First-principles data

Crystal  Case  Method  Remark  Result
the aqueous cleavage of the Si-O bond of Si(OH)2-O in the ring Si(OH)2O(Si(OH)2O)2 (a cluster model of strained SiO2) by HF with H3O⁺  3 further explicit waters, etchant at 1 mol/L, its parts already together, associative path  ωB97M-V/SMD//B3LYP-D4  this method missed its lab check  free energy of the pre-reaction complex with respect to the isolated reactants at 25 °C 15.4 kJ mol⁻¹; G(TS1) − G(separated reactants) for Si–F bond formation with H transfer at 25 °C 49.1 kJ mol⁻¹; free energy of intermediate 1 (adduct) at 25 °C with respect to the separated reactants 34.6 kJ mol⁻¹; ΔG(separated reactants → adduct Int2) at 25 °C 34.0 kJ mol⁻¹; Gibbs free energy of TS3 (Si-O bond cleavage) relative to the separated reactants at 25 °C 34.9 kJ mol⁻¹; product-complex free energy at 25 °C, referenced to the free reactants -1.7 kJ mol⁻¹
the aqueous cleavage of the Si-N bond of Si(NH2)F2-NHSiH3 (a cluster model of silicon nitride) by water  3 further explicit waters, in pure water, associative path  DLPNO-CCSD(T)/CBS//B3LYP-D4 plus ωB97M-V/SMD solvation  this method missed its lab check  free energy of the pre-reaction complex with respect to the isolated reactants at 25 °C 22.6 kJ mol⁻¹; ΔG‡(TS1) vs. separated reactants (Si–O formation, 25 °C) 39.7 kJ mol⁻¹; free energy of intermediate 1 (adduct) at 25 °C with respect to the separated reactants 27.6 kJ mol⁻¹; TS2 free energy referenced to the free reactants (H-transfer step, T = 25 °C) 49.9 kJ mol⁻¹; ΔG(separated reactants → adduct Int2) at 25 °C 45.5 kJ mol⁻¹; free energy of adduct intermediate IM3 with respect to the isolated reactants at 25 °C -32.3 kJ mol⁻¹
aqueous cleavage of the Si-N bond of Si(OSi(OH)3)(OH)2-NHSiH3 (a cluster model of nitride with silica on it) by HF2⁻  3 additional explicit water molecules, 1 M etchant, associative mechanism  r²SCAN-D4/SMD//B3LYP-D4  this method missed its lab check  free energy of the pre-reaction complex with respect to the isolated reactants at 25 °C -9.7 kJ mol⁻¹; ΔG‡(TS1) vs. separated reactants (Si–F formation, 25 °C) 28.8 kJ mol⁻¹; free energy of intermediate 1 (adduct) at 25 °C with respect to the separated reactants 5.8 kJ mol⁻¹; G(TS2, 2 H transfers) − G(separated reactants) at 25 °C 22.4 kJ mol⁻¹; ΔG(separated reactants → adduct Int2) at 25 °C -26.9 kJ mol⁻¹; Gibbs free energy of TS3 (Si-N bond cleavage) relative to the separated reactants at 25 °C -15.3 kJ mol⁻¹
the aqueous cleavage of the Si-O bond of Si(OCH3)2(CH2OC(O)(CH2CH2CH3))-OCH3 by OH⁻  3 further explicit waters, etchant at 1 mol/L, associative path  PBE0-D3(BJ)/SMD//B3LYP-D4  this method missed its lab check  free energy of the pre-reaction complex with respect to the isolated reactants at 25 °C 34.4 kJ mol⁻¹; G(TS1) − G(separated reactants) for Si–O bond formation with H transfer at 25 °C 69.9 kJ mol⁻¹; G_rel of the intermediate (adduct, 25 °C, separated reactants as reference) 20.0 kJ mol⁻¹; Gibbs free energy of TS2 (Si–O bond cleavage with H transfer) relative to the separated reactants at 25 °C 39.4 kJ mol⁻¹; product-complex free energy at 25 °C, referenced to the free reactants -16.5 kJ mol⁻¹
In–As bond cleavage in In(OH)2(H2O)-AsH2 (a cluster model of InAs) by H2SO4 in aqueous solution  microsolvated by 3 additional H2O, c(preassociated etchant) = 1 mol/L, entering ligand first adds to the metal center  ωB97M-V/SMD//B3LYP-D4  this method missed its lab check; includes the metal's uptake of water; the metal may hold too few waters  free energy of the pre-reaction complex with respect to the isolated reactants at 25 °C -89.3 kJ mol⁻¹; G_rel of the 1st intermediate (intact bond, new metal-bound group other than H2O, T = 25 °C, referenced to separated reactants) -99.2 kJ mol⁻¹; G(TS2, 2 H transfers) − G(separated reactants) at 25 °C -4.6 kJ mol⁻¹; Gibbs free energy change at 25 °C from the separated reactants to the second intermediate, with the bond intact and a new non-water ligand on the metal center -61.8 kJ mol⁻¹; ΔG‡ for In-O bond formation via TS3 measured from the separated reactants at 25 °C -49.6 kJ mol⁻¹; Gibbs free energy of the third intermediate (bond intact, new non-water ligand on the metal) relative to the separated reactants at 25 °C -56.3 kJ mol⁻¹
aqueous reaction Si(NH2)3-NHSiH3 + HF + H3O⁺ (Si–N cleavage, silicon nitride cluster model)  microsolvated by 3 additional H2O, c(preassociated etchant) = 1 mol/L, associative path  LC-ωPBE-D3(BJ)/SMD//B3LYP-D4  this method missed its lab check  free energy of the pre-reaction complex with respect to the isolated reactants at 25 °C -42.3 kJ mol⁻¹; ΔG‡(TS1) vs. separated reactants (Si–F formation, 25 °C) -26.1 kJ mol⁻¹; free energy of intermediate 1 (adduct) at 25 °C with respect to the separated reactants -113.3 kJ mol⁻¹; free energy of the second transition state (formation of the Si–O bond) relative to the isolated reactants at 25 °C -80.3 kJ mol⁻¹; ΔG(separated reactants → adduct Int2) at 25 °C -91.1 kJ mol⁻¹; Gibbs energy ΔG of transition state 3 (involving 2 hydrogen transfers) at 25 °C referenced to the reactants at infinite separation -89.0 kJ mol⁻¹
Si–H bond scission by HF(aq) in the Si(GeH3)(SiH3)2–H cluster model of SiGe  3 additional explicit water molecules, 1 M etchant, associative mechanism  r²SCAN-D4/SMD//B3LYP-D4  this method missed its lab check  free energy of the pre-reaction complex with respect to the isolated reactants at 25 °C 31.3 kJ mol⁻¹; G_rel of the intermediate (adduct, 25 °C, separated reactants as reference) 78.3 kJ mol⁻¹; Gibbs energy change from the separated reactants to transition state 2 (Si–H bond scission accompanied by hydrogen transfer) at 25 °C 78.4 kJ mol⁻¹; product-complex free energy at 25 °C, referenced to the free reactants -13.8 kJ mol⁻¹
attack of HF(aq) that breaks the Si–N bond of Si(NH2)2F-NHSiH3 (a cluster representing silicon nitride)  6 additional explicit water molecules, 1 M etchant, associative mechanism  r²SCAN-D4/SMD//B3LYP-D4  this method missed its lab check  free energy of the pre-reaction complex with respect to the isolated reactants at 25 °C 8.1 kJ mol⁻¹; ΔG‡(TS1) vs. separated reactants (Si–F formation, 25 °C) 19.7 kJ mol⁻¹; free energy of intermediate 1 (adduct) at 25 °C with respect to the separated reactants -40.4 kJ mol⁻¹; free energy of the second transition state (formation of the Si–O bond) relative to the isolated reactants at 25 °C 6.3 kJ mol⁻¹; ΔG(separated reactants → adduct Int2) at 25 °C -12.1 kJ mol⁻¹; free energy of adduct intermediate IM3 with respect to the isolated reactants at 25 °C -32.8 kJ mol⁻¹
the aqueous cleavage of the Si-O bond of Si(OSiH3)(OH)2-OSiH3 (a cluster model of SiO2) by HF with HCl  3 further explicit waters, etchant at 1 mol/L, its parts already together, associative path  PBE0-D3(BJ)/SMD//B3LYP-D4  this method missed its lab check  free energy of the pre-reaction complex with respect to the isolated reactants at 25 °C 11.1 kJ mol⁻¹; G_rel of the 1st TS (Si–F formation with 3-fold H transfer, 25 °C, separated reactants as reference) 65.2 kJ mol⁻¹; free energy of intermediate 1 (adduct) at 25 °C with respect to the separated reactants 29.4 kJ mol⁻¹; ΔG(separated reactants → adduct Int2) at 25 °C 45.4 kJ mol⁻¹; free energy of adduct intermediate IM3 with respect to the isolated reactants at 25 °C 40.3 kJ mol⁻¹; ΔG‡ of TS4 (Si–O bond scission) measured from the separated reactants at 25 °C 42.4 kJ mol⁻¹
the aqueous cleavage of the Si-O bond of Si(OH)3-OB(OH)3⁻ (a cluster model of borosilicate glass) by water  3 further explicit waters, in pure water, associative path  ωB97M-V/C-PCM//B3LYP-D4  this method missed its lab check  free energy of the pre-reaction complex with respect to the isolated reactants at 25 °C -10.4 kJ mol⁻¹; free energy of intermediate 1 (adduct) at 25 °C with respect to the separated reactants 66.9 kJ mol⁻¹; G(TS2, 2 H transfers) − G(separated reactants) at 25 °C 107.7 kJ mol⁻¹; ΔG(separated reactants → adduct Int2) at 25 °C 44.2 kJ mol⁻¹; Gibbs free energy of TS3 (Si-O bond cleavage) relative to the separated reactants at 25 °C 46.9 kJ mol⁻¹; product-complex free energy at 25 °C, referenced to the free reactants -5.9 kJ mol⁻¹
HF-induced Si–C bond scission in SiF3–CH3 (low-k OSG cluster model) in water  1 further explicit water, etchant at 1 mol/L, associative path  PBE0-D3(BJ)/SMD//B3LYP-D4  this method missed its lab check  free energy of the pre-reaction complex with respect to the isolated reactants at 25 °C 28.2 kJ mol⁻¹; G_rel of the intermediate (adduct, 25 °C, separated reactants as reference) 54.5 kJ mol⁻¹; Gibbs energy of the second transition state relative to the separated reactants (Si-O forms, Si-C breaks and H transfer, 25 °C) 143.1 kJ/mol; product-complex free energy at 25 °C, referenced to the free reactants -45.4 kJ mol⁻¹
aqueous Si(OSiH3)3-NHSiH3 + HF reaction (Si–N cleavage, silicon oxynitride cluster model)  3 additional explicit water molecules, 1 M etchant, associative mechanism  ωB97M-V/C-PCM//B3LYP-D4  this method missed its lab check  free energy of the pre-reaction complex with respect to the isolated reactants at 25 °C 35.0 kJ mol⁻¹; G(TS1) − G(separated reactants) for Si–F bond formation with H transfer at 25 °C 66.1 kJ mol⁻¹; free energy of intermediate 1 (adduct) at 25 °C with respect to the separated reactants 63.1 kJ mol⁻¹; TS2 free energy referenced to the free reactants (H-transfer step, T = 25 °C) 61.2 kJ mol⁻¹; ΔG(separated reactants → adduct Int2) at 25 °C 0.8 kJ mol⁻¹; Gibbs free energy of TS3 (Si-N bond cleavage) relative to the separated reactants at 25 °C 16.9 kJ mol⁻¹